clean Ru(0001), reaction [C4H10O3P]H* + HfCl4 → [C4H10O3P]HfCl3* + HCl at a full inhibitor layer of butylphosphonic acid (bound by BuPO3H2 → PC4H10O3* + ½ H2; 5.7 per nm²), less one molecule per cell,, 1.57 nm² supercell by r²SCAN+rVV10 (remark: not checked against measurements; the reference layer relaxed to a lower form) -> ΔE_r for forming the adsorbed products from the non-interacting reactants -1.88 eV, energy of the separated products relative to the separated reactants -1.45 eV
Si2H6(ads) → SiH3SiH2(ads) + H(ads) on Mo(110) at a Cl precoverage of 8.9 nm⁻², surface cell area 1.12 nm² by r²SCAN+rVV10//rev-vdW-DF2 (remark: not checked against measurements; an adsorbed state may be short-lived; the layer rearranges into a higher form than its reference, and a lower one may exist) -> reaction energy for separately adsorbed reactants and products -0.04 eV